According to GW (G₀W₀@PBE), marcasite FeS2 (space group Pnnm, #58) ((001) biaxial strain, ε = -1%) has a calculated Eg (direct) of 1.079 eV. According to PBEsol, GeSiO2S2 (space group C2, #5) (under +2.25% shear between [010] and [100]) (remark: doubtful) has a hole effective mass mh* harmonically averaged over directions of 2.171 m₀.